Q: What does HSE06 ΔSCF on r2SCAN+rVV10 geometries give for a C atom (bonded to 2 H, N and C; one of 4 alike) of intact adsorbed Zr(NEtMe)4 on dehydrated amorphous SiO2 surface exposing strained silicon atoms and bearing 1.4 free OH groups per square nanometer (surface concentration Γ = 0.69 nm⁻²) (remark: not checked against measurements; one small patch, and a learned potential made the glass; the surface is metastable, as it has a lower form; at best metastable, as a reacted form is lower)?
A: The C 1s XPS binding-energy shift from gaseous TEMAZ C bonded to 2 H, N and C is 0.40 eV.

Task: estimate the r2SCAN ΔSCF on r2SCAN+rVV10 geometries result for a C atom (in C2H5Zn; bonded to 2 H, C and Zn) of the adsorbed product of the step O-H* + ZnEt2 → O-ZnEt* + C2H6 on hydroxylated (001) surface of monoclinic HfO2 with 7.6 bridging OH groups per nm² (surface concentration Γ = 0.95 nm⁻²) (remark: not checked against measurements; the product may have lower forms).
Answer: core-level binding-energy shift of C 1s with respect to C bonded to 2 H, C and Zn in ZnEt2 vapor -1.03 eV, initial-state contribution to the C 1s core-level shift relative to C bonded to 2 H, C and Zn in gas-phase ZnEt2 0.00 eV and final-state (screening) part of the C 1s shift (relative to C bonded to 2 H, C and Zn in gaseous ZnEt2) -1.03 eV

Q: What does PBEsol ΔSCF on r2SCAN+rVV10 geometries give for a C atom (bonded to H, 2 C and In; one of 3 alike) of intact adsorbed InCp on Cu(111) (clean surface) (surface concentration Γ = 1.14 nm⁻²) (remark: not checked against measurements; a charge-transfer final state, so the main line may lie higher)?
A: The core-level C 1s binding-energy shift (relative to C bonded to H, 2 C and In in gaseous InCp, after adding the adsorbate-free surface's work function) is -0.53 eV.